Within HSE06 hybrid DFT, tetragonal Al1 Bi1 Ca2 O6 (I4/m) is found to have a mean atomic volume of 11.7 Å3/atom.